Calculated properties

Formula; Symmetry; System; Functional; Remark; E_f [eV]
CaIrGa3; I4mm; neutral Ga vacancy (8-fold site), 25-atom cell, from the pure elements; HSE06 hybrid DFT; doubtful: it includes the strain energy of another functional's geometry; 1.4
Sr3BiO6; R-3, #148; neutral strontium antisite on the bismuth site (SrBi) (site 2 of 2), 40-atom supercell, referenced to the pure elements; DFT (PBEsol); -; 2.6